Within r2SCAN, tetragonal ZnCe2BaS5 (space group I4/mcm, #140) is found to have a shortest Zn–S distance of 2.29 angstrom, a shortest Ce–S distance of 2.80 angstrom and a shortest Ba–S distance of 3.40 angstrom. Within r2SCAN, Ca2PbO4 (space group Pbam) is found to have a shortest Pb–O distance of 2.12 angstrom and a shortest Ca–O distance of 2.34 angstrom. Within r2SCAN, tetragonal Cu2KSe2 (space group I4/mmm, #139) is found to have a shortest Cu–Se distance of 2.45 angstrom and a shortest K–Se distance of 3.43 angstrom. Within r²SCAN+U, hexagonal CoLi8O6 (space group P6_3cm, #185) is found to have a shortest Co–O distance of 1.78 angstrom and a shortest Li–O distance of 1.94 angstrom.